We ran r2SCAN on h-BN in P63/mmc (+0.8% uniaxial strain along [1-100]) and found that its CBM effective mass is 0.54 m0.

When CaPbHfTiO6 in Pm (at 6 GPa) is calculated with LAK (remark: doubtful: the cells may differ in a second way, such as a distortion that only some of them made, so their differences needn't come from the stated change), the CBM effective mass is 0.90 m0.

We ran LDA on cubic perovskite sodium tantalate (under biaxial strain of +1% in the (001) plane) (remark: doubtful) and found that its CBM effective mass is 0.39 m0.

When HfGeSi2O8 in Pm, monoclinic is calculated with PBEsol, the CBM effective mass is 0.57 m0.

When KYHf2O6 in Amm2 is calculated with SCAN, the CBM effective mass is 1.02 m0.

We ran r2SCAN+rVV10 on Ge2SSe in Amm2, orthorhombic and found that its CBM effective mass is 0.28 m0.

We ran PBEsol on Hf5S8Se2 in P-3m1 and found that its CBM effective mass is 0.50 m0.

We ran GLLB-SC on mercury thiogallate (HgGa2S4) in Aem2, orthorhombic and found that its CBM effective mass is 0.22 m0.

We ran r2SCAN on scandium niobate (ScNbO4) in P-4m2, tetragonal (remark: doubtful) and found that its CBM effective mass is 0.68 m0.

We ran PBEsol on TiGeSi2O8 in Immm, orthorhombic (under biaxial strain of +2% in the (100) plane) and found that its CBM effective mass is 0.93 m0.

When a sheet of Re2Se3S (-1.5% biaxial strain in its plane) is calculated with PBE (remark: doubtful), the CBM effective mass is 2.86 m0.

When LuScSi2O7 in C2 (+3.6% biaxial strain in the (100) plane) is calculated with PBEsol, the CBM effective mass is 2.39 m0.

When Sn2HfTiO6 in P4/mmm, tetragonal is calculated with r2SCAN (remark: doubtful), the CBM effective mass is 0.78 m0.

We ran RPBE on molybdenum sulfide selenide (MoSeS) in P-6m2, hexagonal (under biaxial strain of +1.5% in the (0001) plane) and found that its CBM effective mass is 0.76 m0.

We ran PBEsol on Pb2HfSnO6 in I4mm, tetragonal and found that its CBM effective mass is 0.32 m0.

When YSc2InN4 in R3m, rhombohedral ((0001)-plane biaxial strain: -3.6%, cell clamped out of plane) is calculated with PBEsol, the CBM effective mass is 0.36 m0.